First-principles data

r²SCAN gives an O atom (bonded to 2 In, 1 Ga and 1 Zn; 2.90 Å from the defect) at an O vacancy (charge 0; the missing O was bonded to 2 In and 2 Zn; nearest metals In at 1.6 Å, Zn at 1.8 Å, In at 2.3 Å, Zn at 2.5 Å and Zn at 3.4 Å) in a-InGaZnO (In:Ga:Zn = 2:1:3) (remark: not checked against measurements; a learned potential made the glass; with the core hole its sign may differ) an initial-state ΔBE(O 1s) vs. the O mean in the defect-free film of -0.06 eV and a change in the atom's initial-state O 1s binding energy on introducing the defect of 0.10 eV.
r²SCAN+rVV10 predicts that the short-circuited TiC(111)/Pca2_1-ZrO2(001)/TiC(111) heterostructure with each electrode terminated by its C plane (8 cation planes thick, rock-salt TiC strained to fit the film, single domain, polarization counted from cubic fluorite, polarity named as it started, planes counted from the interface that the polarization points away from) (remark: not checked against measurements; the film didn't stay uniform, so its phase and any polarization are only the starting ones; an electrode reconstructed; an interface reacted) has an out-of-plane polar cation–anion displacement δ_z in cation plane 2 of 0.41 Å, an out-of-plane polar cation–anion displacement δ_z in cation plane 3 of 0.45 Å, an out-of-plane polar cation–anion displacement δ_z in cation plane 4 of 0.48 Å, an out-of-plane polar cation–anion displacement δ_z in cation plane 5 of 0.49 Å, an out-of-plane polar cation–anion displacement δ_z in cation plane 6 of 0.48 Å and an out-of-plane polar cation–anion displacement δ_z in cation plane 7 of 0.48 Å.
r²SCAN+rVV10//rev-vdW-DF2 gives the reaction CH3* → CH2* + H* on Al-terminated Al3Ti(110) precovered with 8.6 CH3 per nm² (simulation cell of 1.4 nm² in the surface plane) (remark: the same calculation in rev-vdW-DF2 missed its lab check on clean surfaces' barriers; the layer has a lower arrangement that the search missed; the surface itself rearranges; the layer rearranges into a lower form than its reference; the layer is metastable; only an estimate, as no saddle converged) a change in transition-state energy from the clean surface, with both energies relative to the gas of 1.02 eV.
r²SCAN+rVV10 predicts that HBr-covered 4H-SiC(11-20) (3.7 HBr per nm², starting from the bare surface) (lateral cell area of 1.07 nm²) (remark: from a provisional projection) has an initial-state average ICOHP of the back bonds to Si left unbroken, for surface C that gains 1 added H neighbours of -8.53 eV and an avg. ICOHP (C–Si back bonds, intact), after modification, surface C bound to 1 added H of -7.33 eV.
rev-vdW-DF2 predicts that the band of the Si-O stretch of OH bonded to Si (mixed with the bend of OH bonded to Si; motion of the slab's own bonds; one mode per cell) at the reacting site before the step Hf-O-H* + Ti(OMe)4 → Hf-O-Ti(OMe)3* + MeOH (earlier: HfCl4 binds at O-H and loses Cl as HCl, then H2O replaces the grafted group's Cl with OH, releasing HCl (three times)) on (101)-oriented alpha-cristobalite SiO2 with 4.9 Q3 Si-OH surface sites per nm² (lateral cell size 1.6 nm²) has a mean bond distance of the stretching bonds of 1.628 Å.
PBE0-D3(BJ)/SMD//B3LYP-D4 predicts that the aqueous-phase reaction between HOCl and SiH2(OH)(SbH2) forming HCl and SiH2(OH)(OSbH2) (undissociated solutes at 1 mol L⁻¹ in pure water, no explicit solvent molecules) (remark: checked against only a few measurements) has a reaction Gibbs energy Δ_rG at 25 °C of -317.5 kJ/mol.
HSE06 ΔSCF on r²SCAN+rVV10 geometries gives an N atom (bonded to 2 C and Si) of intact adsorbed SiH(NMe2)3 on bare monoclinic ZrO2(-111) (coverage 0.75 per nm²) (remark: its lab check passed, but had no case like this) a N 1s binding energy (referenced to the vacuum level of the adsorbate-free surface, calibrated to one measured line) of 403.07 eV.
rev-vdW-DF2 gives SiH2I2 on the Ni-terminated (100) surface of δ-Ni2Si (axes b < a < c) bearing 5.7 CO species per nm² (simulation cell of 1.05 nm² in the surface plane) (remark: this method missed its lab check on clean surfaces; the layer rearranges into a higher form than its reference, and a lower one may exist; it may split as it lands; an adsorbate has partly split; an adsorbed state may be short-lived) a weakening of adsorption relative to the clean surface (positive if weaker) of 0.98 eV.
r²SCAN with semicore states gives an O atom (bonded to 1 In, 2 Ga and 1 Zn at 1.90 to 2.39 Å) in a-InGaZnO (In:Ga:Zn = 1:2:1) (defect-free, melt-quenched sample 6) (remark: such values missed their lab check; a learned potential made the glass) a ¹⁷O quadrupolar coupling constant C_Q of 2.52 MHz.
r²SCAN predicts that a complex of indium incorporated on the hafnium sublattice and niobium incorporated on the hafnium sublattice in m-hafnium dioxide (net spin moment: 0 μB for charge 0, 1 μB for charge -1) (remark: from an extrapolated curve; such barriers missed their lab check, and real ones can be far lower) has a classical barrier to electron trapping by the defect in charge state 0, from configuration-coordinate curves of 0.05 eV.
PBEsol on HSE06 geometries predicts that a complex of titanium incorporated on the gallium sublattice and a hydrogen interstitial defect in beta-gallia (charge +1, spin 1/2, on the Ga site with 6 O at a mean 2.00 Å, about C1 symmetry, nucleus: Ga with 6 O at 1.92 to 2.13 Å, 3.19 Å from the atom with the most spin) (remark: the isotropic part lacks core polarization) has a gallium-69 contact hyperfine constant of 172 MHz and a b(⁶⁹Ga) (axial hf term, A∥ = a + 2b) of 0.91 MHz.
r²SCAN predicts that an In atom (bonded to 5 O; to 4 O without the defect; 3.99 Å from the defect) at an O vacancy with one H 2.6 Å away (charge -1; as H on metal; the missing O was bonded to 2 In and 2 Zn; the metals nearest to the vacant site are Zn at 1.6 Å, In at 1.9 Å, In at 2.1 Å, Zn at 2.5 Å and Zn at 3.5 Å) in a-InGaZnO (In:Ga:Zn = 2:1:1) (remark: such values missed their lab check, which had only other elements; a learned potential made the glass; metals trap two of the electrons, and in HSE06 such forms are almost never as stable as charge +1) has a nuclear quadrupole interaction constant C_Q(¹¹⁵In) of 240 MHz and an electric-field-gradient (EFG) asymmetry η of 0.61.
r²SCAN+rVV10 gives Zn_6 on O-terminated TiN(111), O filling every site of the next N layer (most stable isomer not lying flat on the surface) (remark: an idealized termination) a d_min(Zn-Zn) in the cluster of 2.34 Å, a nearest-neighbor distance to a surface O atom of 1.90 Å, an overall charge state of the cluster from Bader charge analysis of 2.83 e, a net spin magnetization of the cluster by Hirshfeld partitioning of 0.0 μB and a binding energy of the cluster to the surface, relative to the free cluster in the same frozen geometry (positive if bound) of 5.10 eV.
PBEsol ΔSCF on r²SCAN geometries gives a complex of magnesium incorporated on the silicon sublattice and silicon on the nitrogen site in beta-trisilicon tetranitride (P6_3/m) (charge +3, on the N site with 3 Si at 1.73 to 1.74 Å, atom: N with 4 Si at 1.84 to 1.90 Å, 4.5 Å from the defect) (remark: such values missed their lab check) a N 1s binding energy shift with respect to the corresponding site in the pristine bulk of 2.69 eV and a N 1s core-level binding energy shift relative to the average over N sites in the perfect crystal of 2.79 eV.
r²SCAN with semicore states predicts that an O atom (bonded to 3 In and 1 Zn at 2.05 to 2.26 Å) in non-crystalline In-Zn oxide of metal composition In:Zn = 2:1 (defect-free, melt-quenched sample 7) (remark: such values missed their lab check; a learned potential made the glass) has a ¹⁷O quadrupolar coupling constant C_Q of 3.52 MHz.
rev-vdW-DF2 gives MoCl5* → MoCl4* + Cl* on the Si-terminated Mo3Si(110) surface with 5.9 CH3/nm² preadsorbed (simulation cell of 1.35 nm² in the surface plane) (remark: the layer rearranges into a higher form than its reference, and a lower one may exist) a length of the breaking Mo-Cl bond in the transition state of 3.53 Å, an absolute value of the transition-state imaginary frequency, frozen slab of 39 cm-1, a Bader charge on the adsorbate in the transition state (net) of -1.35 e and a change in forward activation energy on including zero-point energy of -0.02 eV.